Calculated properties

## Os (space group P63/mmc), interstitial F, under 1 bar of F2, if no compound forms
PBEsol on rescaled r2SCAN geometries results
remark: not checked against measurements
log10 of the equilibrium concentration of dissolved F in atoms per host atom at 100 °C: -76.6
log10 of the equilibrium concentration of dissolved F in atoms per host atom at 400 °C: -44.5
log10 of the equilibrium concentration of dissolved F in atoms per host atom at 800 °C: -29.6